{"compound": "thermal ALD of molybdenum films on Mo(110) from Mo(CH2CHCHCH2)3, with (CH3)3CNH2 as the second reactant", "system": "doses: 10 Pa for 2 s then 100 Pa for 10 s, with 5 s purges", "method": "a mean-field microkinetic model on RPBE//rev-vdW-DF2 (worse than guessing on published processes)", "remark": "this model missed its lab check; the precursor already loosens a ligand as it lands; the model has no sink for the precursor's carbon, so any that stays limits growth; no growth of Mo, with solid Mo2C favoured; that may be false, as this functional puts deposition too far uphill", "net Mo gain per ALD cycle at a substrate temperature of 100 °C [atoms/nm²]": 0.00}